Simulation summary

Task: estimate the transition-state theory with Eckart tunneling on r2SCAN-D4//ωB97X-D3(BJ) result for the gas-phase reaction Ru(tmm)(CO)2 + C6H5OH → RuH(OC6H5)(tmm)(CO)2 (second reactant: a molecular model of a phenolic hydroxyl; surface modeled: an oxidised carbon mask, or a resist; tmm: trimethylenemethane) (remark: not checked against measurements; in ωB97M-V at 300 °C it's limited by the product's own Gibbs energy, so only an upper bound; a species has a lower, rearranged form; a lower saddle may exist; needs a change of spin, so may be far slower; the path was sought to a higher form of the product, so it may be slower; a species is a high-lying triplet, not what would really form).
Answer: log10 of the rate constant in cm³ molecule⁻¹ s⁻¹ (100 °C, singlet path, high-pressure limit) -26.9, log10 of the rate constant in cm³ molecule⁻¹ s⁻¹ (200 °C, singlet path, high-pressure limit) -24.1, log10 of the rate constant in cm³ molecule⁻¹ s⁻¹ (300 °C, singlet path, high-pressure limit) -22.3 and log10 of the rate constant in cm³ molecule⁻¹ s⁻¹ (400 °C, singlet path, high-pressure limit) -21.0

Task: estimate the transition-state theory with Eckart tunneling on ωB97M-V//ωB97X-D3(BJ) result for the protolytic elimination of HF from ReF$_{6}$ + HCl to form ReClF$_{5}$ in the gas phase (remark: this method missed its lab check on rates; strong spin-orbit coupling is left out).
Answer: log10 of the rate constant in cm³ molecule⁻¹ s⁻¹ (100 °C, high-pressure limit) -27.2, log10 of the rate constant in cm³ molecule⁻¹ s⁻¹ (200 °C, high-pressure limit) -24.3, log10 of the rate constant in cm³ molecule⁻¹ s⁻¹ (300 °C, high-pressure limit) -22.3 and log10 of the rate constant in cm³ molecule⁻¹ s⁻¹ (400 °C, high-pressure limit) -20.9

Q: What does transition-state theory with Eckart tunneling on PW6B95-D3(BJ)//ωB97X-D3(BJ) give for the reaction of Co(CH$_{2}$CHCH$_{2}$)(CO)$_{3}$ with SiHCl$_{3}$ to form Co(SiCl$_{3}$)(CO)$_{3}$ and CH$_{3}$CHCH$_{2}$ in the gas phase (remark: not checked against measurements; part of the path wasn't followed, so the barrier may be higher)?
A: The log10 of the rate constant in cm³ molecule⁻¹ s⁻¹ (100 °C, high-pressure limit) is -26.0, the log10 of the rate constant in cm³ molecule⁻¹ s⁻¹ (200 °C, high-pressure limit) is -23.7, the log10 of the rate constant in cm³ molecule⁻¹ s⁻¹ (300 °C, high-pressure limit) is -22.2 and the log10 of the rate constant in cm³ molecule⁻¹ s⁻¹ (400 °C, high-pressure limit) is -21.1.

Task: estimate the transition-state theory with Eckart tunneling on ωB97M-V//ωB97X-D3(BJ) result for the gas-phase insertion reaction of GeH$_{2}$ with SiHCl$_{3}$ giving GeH$_{2}$ClSiHCl$_{2}$ (remark: this method missed its lab check on rates; may be far slower at low pressure).
Answer: log10 of the rate constant in cm³ molecule⁻¹ s⁻¹ (100 °C, high-pressure limit) -15.9, log10 of the rate constant in cm³ molecule⁻¹ s⁻¹ (200 °C, high-pressure limit) -15.5, log10 of the rate constant in cm³ molecule⁻¹ s⁻¹ (300 °C, high-pressure limit) -15.2 and log10 of the rate constant in cm³ molecule⁻¹ s⁻¹ (400 °C, high-pressure limit) -14.9

Task: estimate the transition-state theory with Eckart tunneling on PBE0-D3(BJ)//ωB97X-D3(BJ) result for the gas-phase protolysis Ti(N(CH3)2)3Cp + HI → Ti(N(CH3)2)2CpI + HN(CH3)2 (remark: the same calculation in ωB97M-V missed its lab check on rates; in ωB97M-V at 300 °C it's limited by collisions, so only an upper bound; overstated, as the saddle lies below the reactants).
Answer: log10 of the rate constant in cm³ molecule⁻¹ s⁻¹ (100 °C, high-pressure limit) -9.6, log10 of the rate constant in cm³ molecule⁻¹ s⁻¹ (200 °C, high-pressure limit) -9.6, log10 of the rate constant in cm³ molecule⁻¹ s⁻¹ (300 °C, high-pressure limit) -9.5 and log10 of the rate constant in cm³ molecule⁻¹ s⁻¹ (400 °C, high-pressure limit) -9.5

Q: What does transition-state theory with Eckart tunneling on CCSD(T)//ωB97X-D3(BJ) give for the gas-phase protolysis PtCl2(CO)2 + HBr → PtBrCl(CO)2 + HCl (remark: the same calculation in ωB97M-V missed its lab check on rates; its basis overbinds saddles with such heavy atoms, so the barrier is probably too low)?
A: The log10 of the rate constant in cm³ molecule⁻¹ s⁻¹ (100 °C, high-pressure limit) is -22.0, the log10 of the rate constant in cm³ molecule⁻¹ s⁻¹ (200 °C, high-pressure limit) is -20.1, the log10 of the rate constant in cm³ molecule⁻¹ s⁻¹ (300 °C, high-pressure limit) is -18.9 and the log10 of the rate constant in cm³ molecule⁻¹ s⁻¹ (400 °C, high-pressure limit) is -18.0.

Task: estimate the transition-state theory with Eckart tunneling on CCSD(T)//ωB97X-D3(BJ) result for the gas-phase ligand exchange BBr3 + GeH4 → BHBr2 + GeH3Br (remark: not checked against measurements; its basis overbinds saddles with such heavy atoms, so the barrier is probably too low).
Answer: log10 of the rate constant in cm³ molecule⁻¹ s⁻¹ (100 °C, high-pressure limit) -26.9, log10 of the rate constant in cm³ molecule⁻¹ s⁻¹ (200 °C, high-pressure limit) -24.0, log10 of the rate constant in cm³ molecule⁻¹ s⁻¹ (300 °C, high-pressure limit) -22.1 and log10 of the rate constant in cm³ molecule⁻¹ s⁻¹ (400 °C, high-pressure limit) -20.7

Task: estimate the transition-state theory with Eckart tunneling on PW6B95-D3(BJ)//ωB97X-D3(BJ) result for the gas-phase protolysis Rh(EtCp)(chd) + HI → Rh(chd)I + EtCpH (EtCpH: 1-ethylcyclopentadiene, chd: 1,3-cyclohexadiene) (remark: the same calculation in ωB97M-V missed its lab check on rates).
Answer: log10 of the rate constant in cm³ molecule⁻¹ s⁻¹ (100 °C, high-pressure limit) -20.7, log10 of the rate constant in cm³ molecule⁻¹ s⁻¹ (200 °C, high-pressure limit) -19.3, log10 of the rate constant in cm³ molecule⁻¹ s⁻¹ (300 °C, high-pressure limit) -18.3 and log10 of the rate constant in cm³ molecule⁻¹ s⁻¹ (400 °C, high-pressure limit) -17.6

Q: What does transition-state theory with Eckart tunneling on r2SCAN-D4//ωB97X-D3(BJ) give for the gas-phase ligand exchange Ti(N(CH3)2)3Cp + Al(CH3)3 → Ti(N(CH3)2)2(CH3)Cp + Al(N(CH3)2)(CH3)2 (remark: not checked against measurements; overstated, as the saddle lies below the reactants)?
A: The log10 of the rate constant in cm³ molecule⁻¹ s⁻¹ (100 °C, high-pressure limit) is -18.7, the log10 of the rate constant in cm³ molecule⁻¹ s⁻¹ (200 °C, high-pressure limit) is -18.5, the log10 of the rate constant in cm³ molecule⁻¹ s⁻¹ (300 °C, high-pressure limit) is -18.3 and the log10 of the rate constant in cm³ molecule⁻¹ s⁻¹ (400 °C, high-pressure limit) is -18.1.

Task: estimate the transition-state theory with Eckart tunneling on PBE0-D3(BJ)//ωB97X-D3(BJ) result for the gas-phase reaction of the precursor Rh(hfac)(CO)$_{2}$ with the co-reactant H$_{2}$O, giving RhH(hfac)(OH)(CO)$_{2}$ by oxidative addition (hfac: hexafluoroacetylacetonate) (remark: the same calculation in ωB97M-V missed its lab check on rates; may be far slower at low pressure).
Answer: log10 of the rate constant in cm³ molecule⁻¹ s⁻¹ (100 °C, high-pressure limit) -37.9, log10 of the rate constant in cm³ molecule⁻¹ s⁻¹ (200 °C, high-pressure limit) -32.7, log10 of the rate constant in cm³ molecule⁻¹ s⁻¹ (300 °C, high-pressure limit) -29.2 and log10 of the rate constant in cm³ molecule⁻¹ s⁻¹ (400 °C, high-pressure limit) -26.7

Task: estimate the transition-state theory with Eckart tunneling on PW6B95-D3(BJ)//ωB97X-D3(BJ) result for the gas-phase protolysis TaCp(CO)4 + CH3OH → Ta(CH3O)(CO)4 + CpH (remark: the same calculation in ωB97M-V missed its lab check on rates).
Answer: log10 of the rate constant in cm³ molecule⁻¹ s⁻¹ (100 °C, high-pressure limit) -31.8, log10 of the rate constant in cm³ molecule⁻¹ s⁻¹ (200 °C, high-pressure limit) -28.2, log10 of the rate constant in cm³ molecule⁻¹ s⁻¹ (300 °C, high-pressure limit) -25.8 and log10 of the rate constant in cm³ molecule⁻¹ s⁻¹ (400 °C, high-pressure limit) -24.1

Q: What does transition-state theory with Eckart tunneling on ωB97M-V//ωB97X-D3(BJ) give for the vapor-phase conversion of SiH$_{3}$N(CH$_{3}$)$_{2}$ and In(CH$_{3}$)$_{3}$ into SiH$_{2}$(CH$_{3}$)(N(CH$_{3}$)$_{2}$) and InH(CH$_{3}$)$_{2}$ via exchange of ligands (remark: not checked against measurements)?
A: The log10 of the rate constant in cm³ molecule⁻¹ s⁻¹ (100 °C, high-pressure limit) is -29.0, the log10 of the rate constant in cm³ molecule⁻¹ s⁻¹ (200 °C, high-pressure limit) is -26.3, the log10 of the rate constant in cm³ molecule⁻¹ s⁻¹ (300 °C, high-pressure limit) is -24.6 and the log10 of the rate constant in cm³ molecule⁻¹ s⁻¹ (400 °C, high-pressure limit) is -23.3.

Task: estimate the transition-state theory with Eckart tunneling on ωB97M-V//ωB97X-D3(BJ) result for the bimolecular gas-phase abstraction step GeH$_{3}$ + SiHCl$_{3}$ → GeH$_{3}$Cl + SiHCl$_{2}$.
Answer: log10 of the rate constant in cm³ molecule⁻¹ s⁻¹ (100 °C, high-pressure limit) -26.1, log10 of the rate constant in cm³ molecule⁻¹ s⁻¹ (200 °C, high-pressure limit) -23.2, log10 of the rate constant in cm³ molecule⁻¹ s⁻¹ (300 °C, high-pressure limit) -21.3 and log10 of the rate constant in cm³ molecule⁻¹ s⁻¹ (400 °C, high-pressure limit) -20.0

Task: estimate the transition-state theory with Eckart tunneling on PW6B95-D3(BJ)//ωB97X-D3(BJ) result for the protolytic elimination of HF from SiF(NH$_{2}$)$_{3}$ + NH$_{3}$ to form Si(NH$_{2}$)$_{4}$ in the gas phase (remark: the same calculation in ωB97M-V missed its lab check on rates; part of the path wasn't followed, so the barrier may be higher).
Answer: log10 of the rate constant in cm³ molecule⁻¹ s⁻¹ (100 °C, high-pressure limit) -28.4, log10 of the rate constant in cm³ molecule⁻¹ s⁻¹ (200 °C, high-pressure limit) -25.4, log10 of the rate constant in cm³ molecule⁻¹ s⁻¹ (300 °C, high-pressure limit) -23.5 and log10 of the rate constant in cm³ molecule⁻¹ s⁻¹ (400 °C, high-pressure limit) -22.1

Q: What does transition-state theory with Eckart tunneling on ωB97M-V//ωB97X-D3(BJ) give for the gas-phase abstraction Ti(CH3)2Cp2 + CH3 → Ti(CH2)(CH3)Cp2 + CH4 (remark: not checked against measurements)?
A: The log10 of the rate constant in cm³ molecule⁻¹ s⁻¹ (100 °C, high-pressure limit) is -18.5, the log10 of the rate constant in cm³ molecule⁻¹ s⁻¹ (200 °C, high-pressure limit) is -17.5, the log10 of the rate constant in cm³ molecule⁻¹ s⁻¹ (300 °C, high-pressure limit) is -16.7 and the log10 of the rate constant in cm³ molecule⁻¹ s⁻¹ (400 °C, high-pressure limit) is -16.2.

Q: What does transition-state theory with Eckart tunneling on ωB97M-V//ωB97X-D3(BJ) give for the gas-phase ligand exchange Mo((CH3)3CN)2Cl2 + SiH3N(CH3)2 → Mo((CH3)3CN)2(N(CH3)2)Cl + SiH3Cl (remark: not checked against measurements)?
A: The log10 of the rate constant in cm³ molecule⁻¹ s⁻¹ (100 °C, high-pressure limit) is -18.3, the log10 of the rate constant in cm³ molecule⁻¹ s⁻¹ (200 °C, high-pressure limit) is -17.9, the log10 of the rate constant in cm³ molecule⁻¹ s⁻¹ (300 °C, high-pressure limit) is -17.6 and the log10 of the rate constant in cm³ molecule⁻¹ s⁻¹ (400 °C, high-pressure limit) is -17.3.

Q: What does transition-state theory with Eckart tunneling on PBE0-D3(BJ)//ωB97X-D3(BJ) give for the gas-phase protolysis TaHCp2Cl2 + HCl → TaCp2Cl3 + H2 (remark: the same calculation in ωB97M-V missed its lab check on rates)?
A: The log10 of the rate constant in cm³ molecule⁻¹ s⁻¹ (100 °C, high-pressure limit) is -26.7, the log10 of the rate constant in cm³ molecule⁻¹ s⁻¹ (200 °C, high-pressure limit) is -24.0, the log10 of the rate constant in cm³ molecule⁻¹ s⁻¹ (300 °C, high-pressure limit) is -22.2 and the log10 of the rate constant in cm³ molecule⁻¹ s⁻¹ (400 °C, high-pressure limit) is -20.9.

Q: What does transition-state theory with Eckart tunneling on ωB97M-V//ωB97X-D3(BJ) give for the protolytic elimination of CH$_{4}$ from Nb(CH$_{3}$)$_{3}$Cl$_{2}$ + CH$_{3}$OH to form Nb(CH$_{3}$O)(CH$_{3}$)$_{2}$Cl$_{2}$ in the gas phase (remark: this method missed its lab check on rates)?
A: The log10 of the rate constant in cm³ molecule⁻¹ s⁻¹ (100 °C, high-pressure limit) is -19.7, the log10 of the rate constant in cm³ molecule⁻¹ s⁻¹ (200 °C, high-pressure limit) is -18.7, the log10 of the rate constant in cm³ molecule⁻¹ s⁻¹ (300 °C, high-pressure limit) is -18.0 and the log10 of the rate constant in cm³ molecule⁻¹ s⁻¹ (400 °C, high-pressure limit) is -17.5.

Task: estimate the transition-state theory with Eckart tunneling on r2SCAN-D4//ωB97X-D3(BJ) result for the gas-phase conversion of W(OH)Br4 to W(OH)2Br3 via protonolysis by H2O with release of HBr (remark: the same calculation in ωB97M-V missed its lab check on rates; strong spin-orbit coupling is left out).
Answer: log10 of the rate constant in cm³ molecule⁻¹ s⁻¹ (100 °C, high-pressure limit) -13.7, log10 of the rate constant in cm³ molecule⁻¹ s⁻¹ (200 °C, high-pressure limit) -13.7, log10 of the rate constant in cm³ molecule⁻¹ s⁻¹ (300 °C, high-pressure limit) -13.7 and log10 of the rate constant in cm³ molecule⁻¹ s⁻¹ (400 °C, high-pressure limit) -13.6

Task: estimate the transition-state theory with Eckart tunneling on r2SCAN-D4//ωB97X-D3(BJ) result for the protolytic elimination of HBr from TaBr$_{2}$I$_{3}$ + HI to form TaBrI$_{4}$ in the gas phase (remark: the same calculation in ωB97M-V missed its lab check on rates).
Answer: log10 of the rate constant in cm³ molecule⁻¹ s⁻¹ (100 °C, high-pressure limit) -17.0, log10 of the rate constant in cm³ molecule⁻¹ s⁻¹ (200 °C, high-pressure limit) -16.3, log10 of the rate constant in cm³ molecule⁻¹ s⁻¹ (300 °C, high-pressure limit) -15.8 and log10 of the rate constant in cm³ molecule⁻¹ s⁻¹ (400 °C, high-pressure limit) -15.4

Task: estimate the transition-state theory with Eckart tunneling on CCSD(T)//ωB97X-D3(BJ) result for the bimolecular gas-phase abstraction step NH$_{2}$ + Ti(CH$_{3}$)Cl$_{3}$ → NH$_{3}$ + Ti(CH$_{2}$)Cl$_{3}$ (remark: not checked against measurements; its basis overbinds saddles with such heavy atoms, so the barrier is probably too low).
Answer: log10 of the rate constant in cm³ molecule⁻¹ s⁻¹ (100 °C, high-pressure limit) -16.2, log10 of the rate constant in cm³ molecule⁻¹ s⁻¹ (200 °C, high-pressure limit) -15.6, log10 of the rate constant in cm³ molecule⁻¹ s⁻¹ (300 °C, high-pressure limit) -15.2 and log10 of the rate constant in cm³ molecule⁻¹ s⁻¹ (400 °C, high-pressure limit) -14.8

Task: estimate the transition-state theory with Eckart tunneling on ωB97M-V//ωB97X-D3(BJ) result for the oxidative addition reaction RhH(CO)$_{3}$ + N$_{2}$H$_{4}$ → RhH(NH$_{2}$)$_{2}$(CO)$_{3}$ in the gas phase (remark: this method missed its lab check on rates; spin-contaminated; may be far slower at low pressure).
Answer: log10 of the rate constant in cm³ molecule⁻¹ s⁻¹ (100 °C, high-pressure limit) -44.1, log10 of the rate constant in cm³ molecule⁻¹ s⁻¹ (200 °C, high-pressure limit) -37.5, log10 of the rate constant in cm³ molecule⁻¹ s⁻¹ (300 °C, high-pressure limit) -33.1 and log10 of the rate constant in cm³ molecule⁻¹ s⁻¹ (400 °C, high-pressure limit) -30.0

Q: What does transition-state theory with Eckart tunneling on PW6B95-D3(BJ)//ωB97X-D3(BJ) give for the gas-phase ligand exchange NiCp(NO) + AlCl3 → NiCl(NO) + AlCpCl2 (remark: not checked against measurements; in ωB97M-V at 300 °C it's limited by the products' separation, so only an upper bound; spin-contaminated; one step's saddle wasn't found in DFT; overstated, as the saddle lies below the reactants)?
A: The log10 of the rate constant in cm³ molecule⁻¹ s⁻¹ (100 °C, high-pressure limit) is -20.1, the log10 of the rate constant in cm³ molecule⁻¹ s⁻¹ (200 °C, high-pressure limit) is -17.6, the log10 of the rate constant in cm³ molecule⁻¹ s⁻¹ (300 °C, high-pressure limit) is -15.9 and the log10 of the rate constant in cm³ molecule⁻¹ s⁻¹ (400 °C, high-pressure limit) is -14.7.

Task: estimate the transition-state theory with Eckart tunneling on PBE0-D3(BJ)//ωB97X-D3(BJ) result for the ligand-exchange reaction (COD)Pt(CH$_{3}$)$_{2}$ + Al(CH$_{3}$)$_{2}$Cl → (COD)Pt(CH$_{3}$)Cl + Al(CH$_{3}$)$_{3}$ in the gas phase (cod: 1,5-cyclooctadiene) (remark: not checked against measurements; part of the path wasn't followed, so the barrier may be higher; overstated, as the saddle lies below the reactants).
Answer: log10 of the rate constant in cm³ molecule⁻¹ s⁻¹ (100 °C, high-pressure limit) -16.7, log10 of the rate constant in cm³ molecule⁻¹ s⁻¹ (200 °C, high-pressure limit) -16.4, log10 of the rate constant in cm³ molecule⁻¹ s⁻¹ (300 °C, high-pressure limit) -16.3 and log10 of the rate constant in cm³ molecule⁻¹ s⁻¹ (400 °C, high-pressure limit) -16.2

Task: estimate the transition-state theory with Eckart tunneling on ωB97M-V//ωB97X-D3(BJ) result for the gas-phase ligand exchange SiH(N(CH$_{3}$)$_{2}$)3 + SiH$_{2}$Cl$_{2}$ ⟶ SiHCl(N(CH$_{3}$)$_{2}$)2 + SiH$_{2}$ClN(CH$_{3}$)$_{2}$ (remark: not checked against measurements; part of the path wasn't followed, so the barrier may be higher).
Answer: log10 of the rate constant in cm³ molecule⁻¹ s⁻¹ (100 °C, high-pressure limit) -22.1, log10 of the rate constant in cm³ molecule⁻¹ s⁻¹ (200 °C, high-pressure limit) -20.8, log10 of the rate constant in cm³ molecule⁻¹ s⁻¹ (300 °C, high-pressure limit) -20.0 and log10 of the rate constant in cm³ molecule⁻¹ s⁻¹ (400 °C, high-pressure limit) -19.4

Task: estimate the transition-state theory with Eckart tunneling on ωB97M-V//ωB97X-D3(BJ) result for the reaction of RuOF$_{4}$ with SiH$_{2}$Cl$_{2}$ to form RuO(SiHCl$_{2}$)F$_{3}$ and HF in the gas phase (remark: not checked against measurements).
Answer: log10 of the rate constant in cm³ molecule⁻¹ s⁻¹ (100 °C, high-pressure limit) -33.1, log10 of the rate constant in cm³ molecule⁻¹ s⁻¹ (200 °C, high-pressure limit) -29.3, log10 of the rate constant in cm³ molecule⁻¹ s⁻¹ (300 °C, high-pressure limit) -26.7 and log10 of the rate constant in cm³ molecule⁻¹ s⁻¹ (400 °C, high-pressure limit) -24.8

Task: estimate the transition-state theory with Eckart tunneling on r2SCAN-D4//ωB97X-D3(BJ) result for the ligand redistribution VCl$_{4}$(g) + SiH$_{2}$I$_{2}$(g) → VCl$_{3}$I(g) + SiH$_{2}$ClI(g) (remark: not checked against measurements).
Answer: log10 of the rate constant in cm³ molecule⁻¹ s⁻¹ (100 °C, high-pressure limit) -27.7, log10 of the rate constant in cm³ molecule⁻¹ s⁻¹ (200 °C, high-pressure limit) -25.0, log10 of the rate constant in cm³ molecule⁻¹ s⁻¹ (300 °C, high-pressure limit) -23.2 and log10 of the rate constant in cm³ molecule⁻¹ s⁻¹ (400 °C, high-pressure limit) -21.9

Q: What does transition-state theory with Eckart tunneling on PW6B95-D3(BJ)//ωB97X-D3(BJ) give for the gas-phase ligand exchange Rh(hfac)(CO)2 + SiH(CH3)3 → RhH(CO)2 + Si(CH3)3(OC(CF3)(CHC(CF3)(O))) (hfac: hexafluoroacetylacetonate) (remark: not checked against measurements)?
A: The log10 of the rate constant in cm³ molecule⁻¹ s⁻¹ (100 °C, high-pressure limit) is -28.4, the log10 of the rate constant in cm³ molecule⁻¹ s⁻¹ (200 °C, high-pressure limit) is -25.7, the log10 of the rate constant in cm³ molecule⁻¹ s⁻¹ (300 °C, high-pressure limit) is -23.9 and the log10 of the rate constant in cm³ molecule⁻¹ s⁻¹ (400 °C, high-pressure limit) is -22.6.

Q: What does transition-state theory with Eckart tunneling on CCSD(T)//ωB97X-D3(BJ) give for the reaction of RuOF$_{4}$ with SiHCl$_{3}$ to form RuO(SiCl$_{3}$)F$_{3}$ and HF in the gas phase (remark: not checked against measurements; its basis overbinds saddles with such heavy atoms, so the barrier is probably too low)?
A: The log10 of the rate constant in cm³ molecule⁻¹ s⁻¹ (100 °C, high-pressure limit) is -32.6, the log10 of the rate constant in cm³ molecule⁻¹ s⁻¹ (200 °C, high-pressure limit) is -28.9, the log10 of the rate constant in cm³ molecule⁻¹ s⁻¹ (300 °C, high-pressure limit) is -26.4 and the log10 of the rate constant in cm³ molecule⁻¹ s⁻¹ (400 °C, high-pressure limit) is -24.6.

Q: What does transition-state theory with Eckart tunneling on r2SCAN-D4//ωB97X-D3(BJ) give for the protolytic elimination of HI from MoI$_{4}$ + N$_{2}$H$_{4}$ to form Mo(NH$_{2}$NH)I$_{3}$ in the gas phase (remark: the same calculation in ωB97M-V missed its lab check on rates)?
A: The log10 of the rate constant in cm³ molecule⁻¹ s⁻¹ (100 °C, high-pressure limit) is -11.3, the log10 of the rate constant in cm³ molecule⁻¹ s⁻¹ (200 °C, high-pressure limit) is -11.8, the log10 of the rate constant in cm³ molecule⁻¹ s⁻¹ (300 °C, high-pressure limit) is -12.1 and the log10 of the rate constant in cm³ molecule⁻¹ s⁻¹ (400 °C, high-pressure limit) is -12.3.

Q: What does transition-state theory with Eckart tunneling on PW6B95-D3(BJ)//ωB97X-D3(BJ) give for the homogeneous gas reaction in which RhCl3 oxidatively adds H2O to afford RhH(OH)Cl3 (remark: the same calculation in ωB97M-V missed its lab check on rates; a ground state's spin is unsure; needs a change of spin, so may be far slower; may be far slower at low pressure; a path in another spin may be far faster)?
A: The log10 of the rate constant in cm³ molecule⁻¹ s⁻¹ (100 °C, triplet path, high-pressure limit) is -30.9, the log10 of the rate constant in cm³ molecule⁻¹ s⁻¹ (200 °C, triplet path, high-pressure limit) is -27.0, the log10 of the rate constant in cm³ molecule⁻¹ s⁻¹ (300 °C, triplet path, high-pressure limit) is -24.5 and the log10 of the rate constant in cm³ molecule⁻¹ s⁻¹ (400 °C, triplet path, high-pressure limit) is -22.6.

Task: estimate the transition-state theory with Eckart tunneling on PBE0-D3(BJ)//ωB97X-D3(BJ) result for the protolytic elimination of H$_{2}$ from SiHI$_{2}$OCH$_{3}$ + CH$_{3}$OH to form SiI$_{2}$(OCH$_{3}$)$_{2}$ in the gas phase (remark: the same calculation in ωB97M-V missed its lab check on rates).
Answer: log10 of the rate constant in cm³ molecule⁻¹ s⁻¹ (100 °C, high-pressure limit) -28.5, log10 of the rate constant in cm³ molecule⁻¹ s⁻¹ (200 °C, high-pressure limit) -25.8, log10 of the rate constant in cm³ molecule⁻¹ s⁻¹ (300 °C, high-pressure limit) -23.9 and log10 of the rate constant in cm³ molecule⁻¹ s⁻¹ (400 °C, high-pressure limit) -22.5